Simulation summary

Task: estimate the HSE06 result for Na$_{2}$Ca$_{3}$I$_{8}$ (space group R-3m).
Answer: static dielectric constant 7

Q: What does r2SCAN0 give for Al$_{9}$Si$_{2}$O$_{16}$(BO$_{3}$) (space group Pmn2$_{1}$)?
A: The static dielectric constant is 6.